Calculations on Zr5SeS3 (Cm) with SOGGA11 (remark: doubtful: it includes the strain energy of another functional's geometry) yield an excess enthalpy over a mechanical mixture of I4/m Zr$_{5}$Se$_{4}$ and I4/m Zr$_{5}$S$_{4}$ of 2.131 meV/atom.

Calculations on a (0 1 0)-oriented surface of Cd$_{2}$Hg$_{2}$STe$_{3}$ (Cm) (4.5 Å film) with HISS (remark: doubtful: it includes the strain energy of another functional's geometry) yield a surface formation energy of 0.16 J/m².

With HSE, we obtain for the (101) surface of CuAl5 (P4/mmm) (5.4 Å film) a vacuum work function of 4.22 eV.

With HISS+SOC, we obtain for a (0 0 1)-oriented surface of YAgS$_{2}$ (C2/m) (12.2 Å film) a VBM depth below vacuum of 6.26 eV.